Mg2Cd3SSe4 [Imm2] | DFT (PBEsol) | cell volume per atom 26.7 Å^3/atom
rhombohedral Mg3Cu2In2 [R-3m, #166] | MACE-MPA-0 (machine-learned potential) | B_0 51 GPa
triclinic FeTeCl7 [P1, #1], at 2 GPa | r²SCAN+D3(BJ) (remark: doubtful) | hole conductivity effective mass (directional harmonic mean) 1.997 m_e
tetragonal Ru4Ni5 [I4/mmm, #139], on the lattice of Fe4Ni5 | DFT (PBEsol) | electronic density of states near the Fermi level (within about 0.2 eV) 1.336 states/eV per atom | G_VRH 174.4 GPa | Hill-averaged Young's modulus 458.7 GPa | second-order elastic constant C11 635.5 GPa | second-order elastic constant C12 226.1 GPa | second-order elastic constant C13 350.0 GPa
rhombohedral Na2Sb2SeS3 [R-3m, #166] | r2SCAN meta-GGA (remark: doubtful: the cell's symmetry or starting geometry may have kept it from a lower structure) | calculated E_gap 1.13 eV
tetragonal VCo2Ga [P4/mmm, #123], P4/mmm order with 67% unlike pairs | BEEF-vdW | electronic density of states near the Fermi level (within about 0.4 eV) 0.888 states/eV per atom | near-E_F spin polarization 52.28 % | largest local spin magnetic moment μ_spin 0.761 Bohr magnetons
orthorhombic MgSnPAs [I2_12_12_1, #24] | TPSS | cell volume per atom 26.8 Å^3/atom
orthorhombic ZrTaMo6 [Amm2, #38] | MACE-MPA-0 (machine-learned potential) | G_VRH 89.06 GPa | Hill-averaged Young's modulus 240.6 GPa | ν_H 0.351 | longitudinal sound velocity v_l (polycrystalline) 6.054 km s⁻¹ | v_t (polycrystal) 2.903 km s⁻¹ | Debye temperature (elastic) 380.6 K
monoclinic Rh3Ru5 [P2/m, #10] | r2SCAN meta-GGA | unit-cell edge length a 4.655 Å | b lattice parameter 2.676 Å | lattice constant c 8.897 Å | mass density 12.39 g cm⁻³ | ⟨d_NN⟩ 2.670 Å | β (conventional cell) 100.1 deg
monoclinic HgZn3SSe3 [Cm, #8] | MS1 | average electron effective mass 0.10 m_e
trigonal Ba2NiPtSe6 [P-3m1, #164] | r2SCAN meta-GGA (remark: doubtful: it includes the strain energy of another functional's geometry) | enthalpy of formation -1.04 eV atom⁻¹
cubic Cs2SiF6 [Fm-3m, #225] | HSE06 hybrid DFT | calculated minimum vertical band gap 9.092 eV
orthorhombic Nb3Ru5Ni4 [Pmmm, #47], -3% biaxial strain in the (100) plane, other dimensions held | HISS | electronic density of states near the Fermi level (within about 0.4 eV) 0.417 states/eV per atom | E(ε) − E(0) 52.00 meV per atom | average in-plane stress (tensile positive) -22.70 GPa
hexagonal AmBr3 [P6_3/m, #176] | DFT (PBEsol) (remark: doubtful) | electronic density of states near the Fermi level (within about 0.2 eV) 1.815 states/eV per atom | near-E_F spin polarization 100 %
TiNbCo2Cu [Ama2] | optPBE-vdW (remark: doubtful: it includes the strain energy of another functional's geometry) | E − E(Pmc21 ordering) -2.541 meV per atom
orthorhombic La3Ga4 [Immm, #71] | r²SCAN+rVV10+SOC (remark: doubtful: it includes the strain energy of another functional's geometry) | enthalpy of formation -0.75 eV atom⁻¹
orthorhombic Ca2RuCoSn4 [Amm2, #38], +1.5% biaxial strain in the (001) plane, other dimensions held | DFT (PBEsol) | electronic density of states near the Fermi level (within about 0.2 eV) 0.535 states/eV per atom | E(ε) − E(0) 5.974 meV per atom | average in-plane stress (tensile positive) 2.894 GPa
orthorhombic MgCuO2 [Cmme, #67] | DFT (PBEsol) | enthalpy of formation -1.65 eV atom⁻¹
orthorhombic Br [Pbcm, #57] | rVV10 | mass density 4.290 g cm⁻³ | ⟨d_NN⟩ 2.441 Å | unit-cell edge length a 4.135 Å | b lattice parameter 8.730 Å | lattice constant c 6.855 Å | average first-shell bond length around the Br site 2.441 Å [lab value: Br2 (solid, Cmce): density = 4.05 g/cm³ (solid)]
CdZnTe2 [R3m] | HSE06@PBE | calculated E_gap 1.59 eV
rhombohedral Sc2Rh4ZnGe [R-3m, #166] | r2SCAN meta-GGA | electronic density of states near the Fermi level (within about 0.2 eV) 0.139 states/eV per atom | G_VRH 83.73 GPa | Hill-averaged Young's modulus 217.5 GPa | second-order elastic constant C11 294.1 GPa | second-order elastic constant C12 124.8 GPa | second-order elastic constant C13 120.2 GPa
monoclinic MnWCo3 [Cc, #9] | DFT (PBEsol) | magnetization M 0.76 μB per atom
tetragonal ZrCoAs [P4/nmm, #129], on the lattice of ZrIrAs | r2SCAN meta-GGA | electronic density of states near the Fermi level (within about 0.2 eV) 0.906 states/eV per atom
monoclinic Zn2TlAlCl4 [Cm, #8], on the lattice of Hg2TlAlCl4 | rSCAN | calculated minimum vertical band gap 1.027 eV